Computed values

| formula | symmetry | system | functional | result |
|---|---|---|---|---|
| Ni2Ge | P63/mmc | (10-10) surface, ending in half a plane of Ni over NiGe | r2SCAN meta-GGA | outer atoms move out from slab middle (Ni) -0.33 Å |
| cubic BaCl2 | Fm-3m, cubic | (1 1 0) surface, terminated by half a plane of BaCl2, with BaCl2 beneath | r²SCAN+rVV10 | outer atoms move out from slab middle (Ba) -0.26 Å; outer atoms move out from slab middle (Cl) -0.01 Å |
| cubic Laves phase Ir2Sc | - | (1 1 1) surface, terminated by half a plane of Ir, with Sc beneath | r2SCAN meta-GGA | outer atoms move out from slab middle (Ir) -0.02 Å |
| AgBa2Si3 | Fddd, orthorhombic | (0 1 1) surface, Ag-terminated, with Si beneath | r2SCAN meta-GGA | outer atoms move out from slab middle (Ag) -0.42 Å |
| GaIrEr | Pnma, orthorhombic | (1 0 0) surface, Er-terminated, with Ga beneath | r2SCAN meta-GGA | outer atoms move out from slab middle (Er) -0.21 Å |
| SnBa2S3F2 | Pnma, orthorhombic | (1 1 1) surface, terminated by half a plane of S, with half a plane of S, half a plane of Sn, half a plane of S and Sn beneath | r2SCAN meta-GGA | outer atoms move out from slab middle (S) -0.15 Å |
| Ta2NbW3Mo6 | Immm | (100) surface, ending in Ta2NbW3Mo6 over Ta2NbW3Mo6 | r2SCAN meta-GGA | outer atoms move out from slab middle (Mo) -0.04 Å; outer atoms move out from slab middle (W) -0.15 Å; outer atoms move out from slab middle (Ta) -0.03 Å; outer atoms move out from slab middle (Nb) 0.00 Å |
| chalcopyrite InCuTe2 | - | (1 1 0) surface, Te-terminated, with CuIn beneath | r²SCAN+rVV10 | outer atoms move out from slab middle (Te) 0.01 Å |
| Ga4Sr2Ba | Immm, orthorhombic | (0 1 3) surface, terminated by half a plane of Ba, with Ga beneath | r2SCAN meta-GGA | outer atoms move out from slab middle (Ba) -0.07 Å |
| Mo5Ge3 | I4/mcm, tetragonal | (1 0 0) surface, Mo-terminated, with Ge beneath | r2SCAN meta-GGA | outer atoms move out from slab middle (Mo) -0.42 Å |
| Zn5Zr4Hf | P4/mmm, tetragonal | (1 0 1) surface, ZrZn-terminated, with ZrZn and HfZn beneath | r2SCAN meta-GGA | outer atoms move out from slab middle (Zr) -0.20 Å; outer atoms move out from slab middle (Zn) -0.04 Å |
| Bi3Sn | R-3m, rhombohedral | (10-11) surface, terminated by 2 Bi, with SnBi beneath | r²SCAN+rVV10 | outer atoms move out from slab middle (Bi) -0.05 Å |
| WTbC2 | Pnma, orthorhombic | (1 0 1) surface, Tb-terminated, with C and Tb beneath | r2SCAN meta-GGA | outer atoms move out from slab middle (Tb) -0.22 Å |
| NbK3S4 | Pnma, orthorhombic | (0 1 1) surface, S-terminated, with S beneath | r²SCAN+rVV10 | outer atoms move out from slab middle (S) 0.07 Å |
| TlCa3 | Fm-3m, cubic | (1 1 0) surface, TlCa3-terminated, with TlCa3 beneath | r2SCAN meta-GGA | outer atoms move out from slab middle (Tl) -0.24 Å |
| PtP2O6 | Pmna | (101) surface, ending in half a plane of O over O and P | r2SCAN meta-GGA | outer atoms move out from slab middle (O) 0.00 Å |
| PtBa | P63/mmc, hexagonal | (10-11) surface, terminated by half a plane of Pt, with Ba beneath | r2SCAN meta-GGA | outer atoms move out from slab middle (Pt) -0.49 Å |
| BiMnS2Cl | Pnma | (101) surface, ending in Cl over S | r2SCAN meta-GGA | outer atoms move out from slab middle (Cl) -0.07 Å |
| ZnCo2Y6 | Immm, orthorhombic | (0 1 1) surface, terminated by half a plane of Zn, with Y beneath | r2SCAN meta-GGA | outer atoms move out from slab middle (Zn) -0.59 Å |
| Al3PdLa3Ge2 | P-62m, hexagonal | (10-10) surface, La-terminated, with Ge beneath | r2SCAN meta-GGA | outer atoms move out from slab middle (La) -0.03 Å |
| Pt3NiSi4 | P21/m, monoclinic | (1 0 -1) surface, PtSi-terminated, with Ni beneath | r2SCAN meta-GGA | outer atoms move out from slab middle (Si) -0.06 Å; outer atoms move out from slab middle (Pt) -0.11 Å |
| In2PbS4 | Pnma, orthorhombic | (1 0 0) surface, S-terminated, with In beneath | r2SCAN meta-GGA | outer atoms move out from slab middle (S) 0.30 Å |
| DyCl3 | Cmcm, orthorhombic | (0 2 1) surface, Cl-terminated, with Dy beneath | r²SCAN+rVV10 | outer atoms move out from slab middle (Cl) -0.02 Å |
| naldrettite (Pd2Sb) | - | (1 0 0) surface, Pd2Sb-terminated, with Pd2Sb beneath | r2SCAN meta-GGA | outer atoms move out from slab middle (Sb) 0.03 Å |
| MoAgF6 | P-1, triclinic | (0 1 0) surface, F-terminated, with 2 F beneath | r²SCAN+U | outer atoms move out from slab middle (F) 0.03 Å |
| Au2MgF8 | P21/c, monoclinic | (0 0 1) surface, F-terminated, with F and Au beneath | r2SCAN meta-GGA | outer atoms move out from slab middle (F) -0.82 Å |
| VTi3C3 | Cmcm, orthorhombic | (0 1 0) surface, V-terminated, with Ti2C3 beneath | r2SCAN meta-GGA | outer atoms move out from slab middle (V) -0.65 Å |
| RhGe | Pnma, orthorhombic | (0 0 1) surface, Ge-terminated, with Rh beneath | r2SCAN meta-GGA | outer atoms move out from slab middle (Ge) -0.22 Å |
| tetragonal CoMg2H5 | - | (1 0 0) surface, terminated by 2 H, with Mg2CoH beneath | r2SCAN meta-GGA | outer atoms move out from slab middle (H) -0.10 Å |
| Pd3Sn4 | C2/m | (010) surface, ending in Pd3Sn4 over Pd3Sn4 | r2SCAN meta-GGA | outer atoms move out from slab middle (Sn) 0.03 Å |
| SrRh2O6 | P-31m | (10-10) surface, ending in half a plane of SrO2 over Rh | r2SCAN meta-GGA | outer atoms move out from slab middle (Sr) -0.48 Å; outer atoms move out from slab middle (O) -0.08 Å |
| y-Y2Si2O7 | - | (1 0 3) surface, terminated by Si (out of SiO2), with half a plane of Y2O3, 2 O (out of SiO2) and SiO2 beneath | r2SCAN meta-GGA | outer atoms move out from slab middle (Si) -0.37 Å |